Computed values

InGaZnO4 with an amorphous structure, O atom (bonded to 2 Ga and 2 Zn; 3.91 Å from the defect) at an O vacancy holding one H (charge +1; as H on metal; the missing O was bonded to 2 Ga and 1 Zn; nearest metals Ga at 1.8 Å, Zn at 2.0 Å, Ga at 2.8 Å, Zn at 3.2 Å and In at 3.3 Å) by LAK on r2SCAN geometries (remark: such values missed their lab check; a learned potential made the glass; the sign means little, as η is near 1) => C_Q(¹⁷O) -1.32 MHz